At the ωB97M-V/SMD//B3LYP-D4 with no outer waters level, the [Fe(NH3)3(OH)(H2O)]⁺ cation in water (trigonal bipyramidal, quintet) shows a lowest Wiberg bond order from Fe to ammonia of 0.18, a highest Wiberg bond order from Fe to ammonia of 0.21, a WBI of the Fe–O(hydroxide) bond of 0.38 and a WBI for the Fe–O_water bond of 0.10.